| crystal | symmetry | case | theory | E_vac − EF [eV] |
|---|---|---|---|---|
| Zr3Ge | P42/n | (111) surface | r2SCAN+rVV10 | 3.90 |
| Sn₃Te₄ | R3̄m, rhombohedral | (0001) face | r2SCAN+rVV10 | 4.98 |
| inverse spinel FeGa₂O₄ | Imma, orthorhombic | (100) face | r2SCAN | 3.90 |
| Nb6AuSb | Pm-3 | (211) surface | r2SCAN | 3.94 |
| TiS (titanium monosulphide) | P6̄m2, hexagonal | (112̄2) face | LDA | 3.46 |
| Ti₂WGa | P4/mmm, tetragonal | (110) face | r2SCAN | 4.70 |
| C15 Laves phase CeIr₂ | - | (311) face | r2SCAN | 3.43 |
| CeRh₂As₂ | P4/nmm, tetragonal | (101) face | r2SCAN | 3.21 |
| Ho₂NiSi₃ | Fmmm, orthorhombic | (110) face, nonmagnetic calculation | r2SCAN | 3.97 |
| Sc₃CuSi₂ | Pnma, orthorhombic | (013) face | r2SCAN | 4.00 |
| Cr3Si-type Nb₃Os | - | (310) face | PBEsol | 4.17 |
| CeAl₂Ge₂ | P3̄m1, trigonal | (101̄2) face | r2SCAN+rVV10 | 4.08 |
| kotulskite (palladium monotelluride) | P6₃/mmc, hexagonal | (213̄0) face | LDA | 4.97 |
| CeIrZn₂ | Cmcm, orthorhombic | (113) face | r2SCAN | 3.83 |
| ordered TiGe₀.₂₅Si₁.₇₅ | P1̄, triclinic | (223) face | r2SCAN | 4.48 |
| CaZr₂Ir₂ | I4/mmm, tetragonal | (101) face | r2SCAN | 2.83 |
| Zr3Hg | Pm-3n | (321) surface | r2SCAN | 3.50 |
| CsCl-type LaTl | - | (110) face | r2SCAN+rVV10 | 3.12 |
| V₅GaC₂ | Immm, orthorhombic | (015) face | r2SCAN | 3.81 |
| Ni3Sn-type GdAl₃ | - | (0001) face | r2SCAN | 3.84 |
| Ca₅Au₂ | C2/c, monoclinic | (111̄) face | r2SCAN | 2.83 |
| Fe₃Rh₄Si | I4/mmm, tetragonal | (100) face | r2SCAN | 4.77 |
| L12 yttrium trialuminide | Pm3̄m, cubic | (210) face | r2SCAN | 3.39 |
| Sc₄GaS₃ | I4/mmm, tetragonal | (100) face | r2SCAN | 3.45 |
| Pd16B3 | C2/c | (11-1) surface | r2SCAN | 4.85 |
| Y₂IrGe | P2₁/m, monoclinic | (201̄) face | r2SCAN | 3.20 |
| NbTe₄ (niobium tetratelluride) | P4/mcc, tetragonal | (110) face | r2SCAN+rVV10 | 4.00 |
| Nb4CrSi3 | I4/mcm | (210) surface | r2SCAN | 4.29 |
| L10 CuAu | P4/mmm, tetragonal | (100) face | r2SCAN | 4.67 |
| PtBiSb | P2₁3, cubic | (201) face | RPBE | 4.23 |
| Ba₃Sn₂ | P4/mbm, tetragonal | (111) face | r2SCAN+rVV10 | 2.54 |
| Ti₂VMo₂ | R3̄m, rhombohedral | (011̄8) face | PBEsol | 4.21 |